SiH2(NHtBu)2 adsorbed on hydroxylated bixbyite Y2O3(111), with 3.1 bridging OH per nm², coverage 0.52 per nm², intact by RPBE-D3//r2SCAN+rVV10 (remark: not checked against measurements) => ΔE_ads (negative means binding) -1.72 eV
hexafluorobutadiene adsorbed on amorphous SiO2 with 4.1 Si-CH3 per nm², coverage 0.69 per nm², intact by RPBE-D3//r2SCAN+rVV10 (remark: not checked against measurements; one small patch, and a learned potential made the glass; at best metastable, as a reacted form is lower in r2SCAN+rVV10) => ΔE_ads (negative means binding) -0.34 eV
cyclo-CH₂CH₂CH₂CHCH adsorbed on Rh(111) by rev-vdW-DF2 (remark: this method missed its lab check) => binding energy to the surface (negative if bound) -1.46 eV, ΔE_form (ref. CH₄(g) and H₂(g)) 3.35 eV
CH3NC(CH3)NCH2 adsorbed on Ir(111) by RPBE//rev-vdW-DF2 (remark: the same calculation in rev-vdW-DF2 missed its lab check) => binding energy to the surface (negative if bound) -1.62 eV, ΔE_f (vs. CH₄(g), NH₃(g), H₂(g)) 5.17 eV